Calculated properties

compound & symmetry & method & density [g/cm³] & energy above competing phases [meV/atom] & cohesive energy [eV/atom] \\
\hline
CaZr(BO3)2 & R-3 & DFT (r2SCAN) & 3.64 & 9 & 6.89 \\